With r2SCAN, we obtain for AlAgMg2S4 [No. 39] an energy relative to the I-42m order of 29.41 meV/atom.
Calculations on ZnCdCa2Se4 [No. 25] with r2SCAN50 (remark: doubtful: it includes the strain energy of another functional's geometry) yield an energy relative to the I-42m order of 5.428 meV/atom.
Calculations on CdHg3S4 [Pmm2] with rMS-RPBEl (remark: doubtful: it includes the strain energy of another functional's geometry) yield an energy relative to the I-42m order of -0.238 meV/atom.
Calculations on ordered Mg0.25Cd0.75Te [No. 38] with rev-vdW-DF2 (remark: doubtful: it includes the strain energy of another functional's geometry) yield an energy relative to the I-42m order of -0.128 meV/atom.
With HSE06, we obtain for SnIn2MgAs4 [No. 1] an energy relative to the I-42m order of 6.881 meV/atom.
Calculations on HgK2SiTe4 [No. 132] (P-42m ordering, 0% unlike pairs) with r2SCAN+rVV10 (remark: doubtful: it includes the strain energy of another functional's geometry) yield an energy relative to the I-42m order of 67.97 meV/atom.
With WC, we obtain for ScCd2CuTe4 [No. 39] (remark: doubtful: it includes the strain energy of another functional's geometry) an energy relative to the I-42m order of 7.679 meV/atom.
Calculations on Cu2CdSiS4 [Aem2] with HSE06 (remark: doubtful: it includes the strain energy of another functional's geometry) yield an energy relative to the I-42m order of 156.2 meV/atom.
Calculations on Li2BaGeS4 [No. 82] with PBEsol yield an energy relative to the I-42m order of 184.9 meV/atom.
Calculations on Zn2CuGaSe4 [Amm2] with Hartree-Fock (remark: doubtful: it includes the strain energy of another functional's geometry) yield an energy relative to the I-42m order of 68.39 meV/atom.
Calculations on AgLi2NaI4 [No. 82] with PBEsol yield an energy relative to the I-42m order of -0.283 meV/atom.
Calculations on SnIn2ZnSb4 [No. 38] with SOGGA yield an energy relative to the I-42m order of 9.126 meV/atom.
Calculations on Cu2CdGeTe4 [C2] with MACE-MPA-0 (machine-learned potential) yield an energy relative to the I-42m order of 12.75 meV/atom.
Calculations on Al2NaLiSe4 [No. 38] with LAK (remark: doubtful: it includes the strain energy of another functional's geometry) yield an energy relative to the I-42m order of 6.320 meV/atom.
With HSE06, we obtain for ZnHg2MgSe4 [No. 39] (remark: doubtful: it includes the strain energy of another functional's geometry) an energy relative to the I-42m order of 1.811 meV/atom.
Calculations on Cd2GeSe4 [No. 1] with LDA (remark: doubtful: it includes the strain energy of another functional's geometry) yield an energy relative to the I-42m order of 53.52 meV/atom.
Calculations on HgCu2GeS4 [No. 5] with WC (remark: doubtful: it includes the strain energy of another functional's geometry) yield an energy relative to the I-42m order of 12.23 meV/atom.
Calculations on ordered Mg0.25Hg0.75Se [No. 38] with LDA (remark: doubtful: it includes the strain energy of another functional's geometry) yield an energy relative to the I-42m order of -1.661 meV/atom.
With r2SCAN0, we obtain for AlInCu2Se4 [No. 40] (remark: doubtful: it includes the strain energy of another functional's geometry) an energy relative to the I-42m order of 38.62 meV/atom.
Calculations on CdCu2SiTe4 [No. 40] with TM (remark: doubtful: it includes the strain energy of another functional's geometry) yield an energy relative to the I-42m order of 31.33 meV/atom.
Calculations on SnAg2BaSe4 [No. 3] with PBEsol (remark: doubtful: the cells may differ in a second way, such as a distortion that only some of them made, so their differences needn't come from the stated change) yield an energy relative to the I-42m order of 71.14 meV/atom.
With PBEsol, we obtain for Cu2CdSnS4 [C2] an energy relative to the I-42m order of 3.142 meV/atom.
With HSE06, we obtain for Bi4Mg2CaSrCs4 [No. 1] (remark: doubtful: it includes the strain energy of another functional's geometry) an energy relative to the I-42m order of -1.740 meV/atom.
With PBEsol, we obtain for BeHgGe2As4 [P1] an energy relative to the I-42m order of 11.14 meV/atom.